First-principles data

| formula | symmetry | case | theory | result |
|---|---|---|---|---|
| enargite-type copper selenophosphate | - | -1% biaxial strain in the (100) plane | r2SCAN | longest Se–neighbour distance in the first coordination sphere 2.439 angstrom; strain perpendicular to the (100) plane 0.887 % |
| In$_{6}$Se$_{7}$ (indium selenide) | P2$_{1}$/m | at 1.5 GPa | PBEsol | longest Se–neighbour distance in the first coordination sphere 3.063 angstrom; ΔV/V -3.333 % |
| Sn2Ge2SSe3 | Pm | at 1 GPa | rev-vdW-DF2 | longest Se–neighbour distance in the first coordination sphere 2.811 angstrom; ΔV/V -2.943 % |
| KAg$_{3}$Se$_{2}$ (potassium silver selenide) | C2/m | +2.4% biaxial strain in the (010) plane | PBEsol | longest Se–neighbour distance in the first coordination sphere 2.734 angstrom; strain perpendicular to the (010) plane -1.591 % |